{"compound": "Sr2CoPdIn4", "space_group": "Amm2, No. 38", "method": "r2SCAN", "nearest neighbours (Co–In) [Å]": 2.73, "nearest neighbours (Pd–In) [Å]": 2.80, "nearest neighbours (Sr–Pd) [Å]": 3.13, "nearest neighbours (Sr–Co) [Å]": 3.17}
{"compound": "In(SeH)Se", "space_group": "Cc, No. 9", "method": "HSE06", "calculated band gap [eV]": 1.57}
{"compound": "HgInBF4", "space_group": "C2/m", "method": "r2SCAN+rVV10", "energy above hull [meV/atom]": 43, "cohesive energy [eV/atom]": 4.20, "density [g/cm³]": 5.78, "formation energy with spin-orbit coupling [eV/atom]": -2.294}
{"compound": "KLiPaTe3", "space_group": "Cmcm, No. 63", "method": "r2SCAN+rVV10", "quadrupole coupling size (Li) [MHz]": 0.032, "highest NQR line (Li) [MHz]": 0.017}
{"compound": "Ti4FeSb2", "space_group": "I4/mcm", "method": "r2SCAN", "volume [Å³/atom]": 18.6}
{"compound": "K4AuHCl2", "space_group": "P2/m", "method": "r2SCAN+rVV10", "energy above hull [meV/atom]": 67, "cohesive energy [eV/atom]": 2.78, "density [g/cm³]": 2.90, "formation energy with spin-orbit coupling [eV/atom]": -1.204}
{"compound": "Ta6Rh5Pd", "space_group": "Immm, No. 71", "method": "r2SCAN", "mean Bader basin volume (Ta) [Å³]": 13.9, "mean Bader basin volume (Rh) [Å³]": 17.4, "mean Bader basin volume (Pd) [Å³]": 17.2}
{"compound": "Ba6PdP", "space_group": "C2/m, No. 12", "method": "r2SCAN+rVV10", "elastic constant (C44) [GPa]": 5.1, "elastic constant (C55) [GPa]": 10.1, "elastic constant (C66) [GPa]": 6.0, "elastic constant (C15) [GPa]": -1.8, "elastic constant (C25) [GPa]": 0.0, "elastic constant (C35) [GPa]": -0.8}